Q: What does r2SCAN give for O interstitial defect in the vicinity of the monoclinic HfO2(001)/a-SiO2 interface (5.5 Å into the amorphous SiO2 from interface 1, bonded to 1 O at charge +2, bonded to 2 Si at charge -2, Fermi level at the VBM of monoclinic HfO2, against O2 molecules) (remark: one site in one model; not converged with the cell's size; its depth differs with its charge; not checked against measurements)?
A: The formation energy (charge -2) is 3.55 eV.

Task: estimate the HISS result for interstitial H near the interface of ZrO2/SiO2 on Si(001) (1.4 Å into the amorphous ZrO2 from interface 3, the second interface of SiO2 with ZrO2, bonded to 1 O at charge +1, bonded to 2 Zr at charge -1, Fermi level at the VBM of Si, against H2 molecules) (remark: one site in one model; the H stays a proton, with its electrons on the stack's own atoms; not checked against measurements).
Answer: formation energy (charge 0) 0.91 eV

Q: What does HISS give for O-vacancy defect near the interface of an amorphous La2O3 film on amorphous SiO2 (2.2 Å into the amorphous La2O3 from interface 2, at a site bonded to 4 La, Fermi level at the VBM of amorphous La2O3, against O2 molecules) (remark: one site in one model; not converged with the cell's size; a lower structure may be missing; not checked against measurements)?
A: The formation energy (charge +2) is -2.13 eV.

Q: What does HISS give for F interstitial in amorphous In-Ga-Zn-O (In:Ga:Zn = 1:1:2) (at a site where it rests at charge -1 as a fluoride ion, with F bonded to Zn at 2.01 Å, In at 2.15 Å, Fermi level at the conduction band minimum, against ½F2) (remark: a learned potential made the glass; not checked against measurements; one site in one model; includes a lasting rearrangement of the glass)?
A: The formation energy (charge -1) is -4.22 eV.

Task: estimate the RPBE//rev-vdW-DF2 result for CH3CH2O on CO/Ir(111) at a precoverage of 7.8 CO/nm² (1.03 nm² cell) (remark: the same calculation in rev-vdW-DF2 missed its lab check on clean surfaces).
Answer: formation energy (against CH4(g), H2O(g) and H2(g)) 3.22 eV and change in adsorption energy from the clean surface (positive if weaker) 0.58 eV

Q: What does rev-vdW-DF2 give for CH2CH2OH on CH2CHCHCH2/Mo(110) at a precoverage of 1.8 CH2CHCHCH2/nm² (1.12 nm² cell) (remark: this method missed its lab check on clean surfaces; the layer has a lower arrangement that the search missed)?
A: The formation energy (against CH4(g), H2O(g) and H2(g)) is 1.10 eV and the change in adsorption energy from the clean surface (positive if weaker) is 0.21 eV.

Task: estimate the rev-vdW-DF2 result for adsorbed SiH3SiH2 on NiSi(111) (mixed Ni/Si termination, Ni precoverage 7.8 nm⁻²) (1.16 nm² cell) (remark: this method missed its lab check on clean surfaces; an adsorbate has partly split; an adsorbed state may be short-lived).
Answer: formation energy (against SiH4(g) and H2(g)) -2.75 eV and change in adsorption energy from the clean surface (positive if weaker) -1.76 eV

Q: What does rev-vdW-DF2 give for CH3NC(CH2)NCH2 adsorbed on Al/Cu-terminated η2-CuAl (001) (b < c < a axis convention) (remark: this method missed its lab check)?
A: The formation energy (against CH4(g), NH3(g) and H2(g)) is 3.47 eV.

Task: estimate the HISS result for a Ge vacancy defect near the (001) Ge/HfO2 interface (3.2 Å into the Ge from interface 1, the upper (001) face of Ge against HfO2, at a site bonded to 4 Ge, Fermi level at the VBM of Ge, against Ge) (remark: one site in one model; includes a wider rearrangement of the stack; an unsure charge correction; not checked against measurements).
Answer: formation energy (charge +4) -0.37 eV, formation energy (charge +3) -0.36 eV, formation energy (charge +2) -0.14 eV and formation energy (charge +1) 0.57 eV

Q: What does optB88-vdW//rev-vdW-DF2 give for adsorbed CoCl on CoSi(100) (mixed Co/Si termination, Co precoverage 20.5 nm⁻²) (1.17 nm² cell) (remark: the same calculation in rev-vdW-DF2 missed its lab check on clean surfaces)?
A: The formation energy (against Co(s), HCl(g) and H2(g)) is -1.36 eV and the change in adsorption energy from the clean surface (positive if weaker) is -0.45 eV.

Q: What does optB86b-vdW on r²SCAN geometries give for a neutral nickel vacancy defect (Vac_Ni) in cubic NiSi2 (space group Fm-3m, cubic) (rich limits set by the pure elements or spontaneous vacancies, ignoring other compounds) (remark: not checked against measurements)?
A: The formation energy (Ni-rich) is 2.18 eV and the formation energy (Si-rich) is 1.20 eV.

Q: What does HSE06 (relaxed in HSE06) give for V_O in amorphous In-Ga-Sn-O (In:Ga:Sn = 4:1:1 at. ratio) (mean over sites, Fermi level at the conduction band minimum, against ½O2) (remark: a learned potential made the glass; not checked against measurements; some of its traps are shallow in r2SCAN, and may ionise in a larger cell)?
A: The formation energy (charge 0) is 3.35 eV.

Task: estimate the HISS result for interstitial Cl in amorphous In-Ga-Zn oxide (In:Ga:Zn = 1:2:1) (at a site where it rests at charge -1 as a chloride ion, with Cl bonded to Ga at 2.39 Å, Zn at 2.43 Å, Fermi level at the conduction band minimum, against ½Cl2) (remark: a learned potential made the glass; not checked against measurements; one site in one model; includes a lasting rearrangement of the glass).
Answer: formation energy (charge -1) -1.33 eV

Task: estimate the RPBE//rev-vdW-DF2 result for Rh(CH2CHCH2) on Si-terminated MnP-type RhSi(011) (cell axes b < a < c) pre-covered with 6.3 Cl/nm² (1.58 nm² cell) (remark: the same calculation in rev-vdW-DF2 missed its lab check on clean surfaces).
Answer: formation energy (against Rh(s), CH4(g) and H2(g)) 3.47 eV and change in adsorption energy from the clean surface (positive if weaker) 0.65 eV

Task: estimate the optB88-vdW//rev-vdW-DF2 result for c-CCCHCHCH on Ti5Si3(0001) with mixed Si/Ti termination (remark: the same calculation in rev-vdW-DF2 missed its lab check; the program warned about an electronic state).
Answer: formation energy (against CH4(g) and H2(g)) 3.97 eV

Task: estimate the r²SCAN+rVV10//rev-vdW-DF2 result for atomic H adsorbed on Si-terminated TaSi2(10-12) precovered with 3.9 N(CH3)2 per nm² (1.53 nm² cell) (remark: the same calculation in rev-vdW-DF2 missed its lab check on clean surfaces; the surface itself rearranges).
Answer: formation energy (against H2(g)) -0.42 eV and change in adsorption energy from the clean surface (positive if weaker) 0.04 eV

Q: What does HISS give for interstitial C near the interface of SiO2 on the polar faces of 4H-SiC (model 3) (0.6 Å into the amorphous SiO2 from interface 2, the C face, (000-1), of 4H-SiC against SiO2, bonded to 1 C + 1 O at charge +2, bonded to 1 C + 1 H + 2 Si at charge -2, Fermi level at the VBM of 4H-SiC, against graphite) (remark: one site in one model; includes a wider rearrangement of the stack; not checked against measurements)?
A: The formation energy (charge 0) is 3.03 eV.

Q: What does optB88-vdW//rev-vdW-DF2 give for Ni(EtCp) adsorbed on Al-terminated NiAl(100) (remark: the same calculation in rev-vdW-DF2 missed its lab check)?
A: The formation energy (against Ni(s), CH4(g) and H2(g)) is 4.47 eV.

Q: What does HSE06 (relaxed in HSE06) give for O interstitial in amorphous In-Ga-Zn-O (In:Ga:Zn = 2:1:1) (at a site where it rests at charge 0 as a peroxide ion, with O bonded to In at 2.12 Å, In at 2.22 Å, and O bonded to Zn at 2.01 Å, In at 2.16 Å, Fermi level at the conduction band minimum, against ½O2) (remark: a learned potential made the glass; not checked against measurements, and a related check on crystals missed; one site in one model)?
A: The formation energy (charge -1) is 0.60 eV and the formation energy (charge -2) is -0.19 eV.

Task: estimate the RPBE//rev-vdW-DF2 result for atomic N coadsorbed with 3.0 preadsorbed PF3 per nm² on Rh(111) (1.01 nm² cell) (remark: the same calculation in rev-vdW-DF2 missed its lab check on clean surfaces).
Answer: formation energy (against NH3(g) and H2(g)) 0.85 eV and change in adsorption energy from the clean surface (positive if weaker) 0.08 eV

Task: estimate the optB88-vdW//rev-vdW-DF2 result for atomic O adsorbed on Al-terminated γ-TiAl(110) precovered with 13.9 N per nm² (1.37 nm² cell) (remark: the same calculation in rev-vdW-DF2 missed its lab check on clean surfaces; the surface itself rearranges; the layer rearranges into a lower form than its reference; an adsorbed state may be short-lived; the layer has a lower arrangement that the search missed; may include a further rebuilding of the surface).
Answer: formation energy (against H2O(g) and H2(g)) -2.90 eV and change in adsorption energy from the clean surface (positive if weaker) -0.67 eV

Task: estimate the HISS result for oxygen vacancy (V_O) in the vicinity of the SiO2/Si(111) interface (2.2 Å into the amorphous SiO2 from interface 2, at a site bonded to 2 Si, Fermi level at the VBM of Si, against O2 molecules) (remark: one site in one model; its rebonding leaves an atom further out short of a bond; not checked against measurements).
Answer: formation energy (charge +2) 5.90 eV

Task: estimate the HSE06 result for interstitial hydrogen near the HfSiO4/Si(001) heterointerface (0.2 Å into the amorphous HfSiO4 from interface 2, the lower (001) face of Si against HfSiO4, bonded to 1 O at charge +1, bonded to 1 Si at charge -1, Fermi level at the VBM of Si, against H2 molecules) (remark: one site in one model; its depth differs with its charge; not checked against measurements).
Answer: formation energy (charge +1) -0.02 eV

Task: estimate the DD-PBE0 result for a substitutional fluorine impurity (F_O) in low-density (4.75 g cm⁻³) amorphous InGaZnO4 (at an O site originally bonded to Zn at 1.95 Å, Zn at 2.00 Å, Zn at 2.05 Å, In at 2.06 Å, Fermi level at the conduction band minimum, against ½F2 and ½O2) (remark: a learned potential made the glass; not checked against measurements; one site in one model).
Answer: formation energy (charge +1) -0.57 eV

Q: What does HISS give for N_O near the a-HfO2/a-InGa3Zn2O8 interface (6.4 Å into the amorphous InGa3Zn2O8 from interface 1, at a site bonded to 2 Ga + 1 In, Fermi level at the VBM of amorphous InGa3Zn2O8, against N2 molecules and O2 molecules) (remark: one site in one model; not checked against measurements)?
A: The formation energy (charge +1) is 2.52 eV, the formation energy (charge 0) is 4.53 eV and the formation energy (charge -1) is 6.85 eV.

Q: What does rev-vdW-DF2 give for Hf(CH2)(CH3)Cp2 adsorbed on Hf/N-terminated HfN(100) (remark: this method missed its lab check)?
A: The formation energy (against Hf(s), CH4(g) and H2(g)) is 9.85 eV.

Q: What does rev-vdW-DF2 give for CH2CHCH on the Al/Ir-terminated (110) surface of IrAl at an initial Al(CH3) coverage of 5.9 nm⁻² (1.02 nm² cell) (remark: this method missed its lab check on clean surfaces)?
A: The formation energy (against CH4(g) and H2(g)) is 4.18 eV and the change in adsorption energy from the clean surface (positive if weaker) is 1.38 eV.

Task: estimate the RPBE//rev-vdW-DF2 result for AlH(CH3) adsorbed on the Al-terminated (110) face of Al3Ta after preadsorption of 8.6 CH3O species per nm² (1.4 nm² cell) (remark: the same calculation in rev-vdW-DF2 missed its lab check on clean surfaces; the surface itself rearranges; the layer rearranges into a lower form than its reference; an adsorbed state may be short-lived; the layer has a lower arrangement that the search missed).
Answer: formation energy (against Al(s) and CH4(g)) 1.55 eV and change in adsorption energy from the clean surface (positive if weaker) 1.17 eV

Task: estimate the r²SCAN+rVV10//rev-vdW-DF2 result for CH adsorbed on Al/Co-terminated CoAl(110) precovered with 3.3 Al(CH3) per nm² (0.91 nm² cell) (remark: the same calculation in rev-vdW-DF2 missed its lab check on clean surfaces; the slab's lower magnetic state isn't used).
Answer: formation energy (against CH4(g) and H2(g)) 0.88 eV and change in adsorption energy from the clean surface (positive if weaker) -0.02 eV

Task: estimate the HISS result for an O vacancy near the interface of GeO2 on Ge(111) (1.4 Å into the amorphous GeO2 from interface 1, at a site bonded to 2 Ge, Fermi level at the VBM of Ge, against O2 molecules) (remark: one site in one model; not converged with the cell's size; not checked against measurements).
Answer: formation energy (charge +1) 4.76 eV

Q: What does HSE06+D3(BJ) give for a Mo vacancy near the interface of amorphous SiO2 on monolayer MoS2 (3.1 Å into the monolayer MoS2 from interface 2, at a site bonded to 6 S, Fermi level at the VBM of monolayer MoS2, against bcc Mo) (remark: one site in one model; includes a wider rearrangement of the stack; not converged with the cell's size; a hybrid's energy for a metal is a doubtful reference; not checked against measurements)?
A: The formation energy (charge +1) is 7.56 eV.

Task: estimate the rev-vdW-DF2 result for cyclo[C(CH3)(SiI)CHCHCHCH] adsorbed on Sc/Si-terminated ScSi(010) (axes c < a < b) (remark: this method missed its lab check; some starts fell apart, so it may be short-lived).
Answer: formation energy (against CH4(g), SiH4(g), HI(g) and H2(g)) 5.05 eV